Simulation summary

With r2SCAN, we obtain for the (11-20) surface of SrZn2Sb2 (P-3m1) (4.5 Å film) (remark: doubtful: it includes the strain energy of another functional's geometry) a γ_surf of 0.45 J/m^2. With WC, we obtain for a (110)-oriented cubic cadmium selenide surface (F4̄3m) (8.8 Å film) (remark: doubtful: it includes the strain energy of another functional's geometry) a γ_surf of 0.38 J/m^2. With SCAN, we obtain for the (110) surface of zinc-blende GaP (F-43m) (9.6 Å film) (remark: doubtful: it includes the strain energy of another functional's geometry) a γ_surf of 0.93 J/m^2. Experimentally, it has a surface energy of 0.94 J/m² ((110) face, fracture energy, fracture experiments). Calculations on a (100)-oriented MnP-type nickel monosilicide surface (5.1 Å film) with PET-OMat-S (machine-learned potential) yield a γ_surf of 1.96 J/m^2. With PBE+D3(BJ), we obtain for a (001)-oriented clinopyroxene magnesium metagermanate surface (C2/c) (10.3 Å film) (remark: doubtful: it includes the strain energy of another functional's geometry) a γ_surf of 1.46 J/m^2. With PBE+D3(BJ), we obtain for the (110) surface of zinc-blende GaAs (F-43m) (6.0 Å film) a γ_surf of 0.85 J/m^2. Experiment gives the (110) surface of GaAs (F-43m) a surface energy of 0.76 J/m² (single crystal, (110) face, double cantilever beam). Calculations on a (112̄0)-oriented Ti₂CN surface (R3̄m) (6.0 Å film) with PET-OMAD-S (machine-learned potential) yield a γ_surf of 3.46 J/m^2. With PBEsol, we obtain for a (112̄0)-oriented KPtS₆I surface (P312) (9.2 Å film) a γ_surf of 0.14 J/m^2.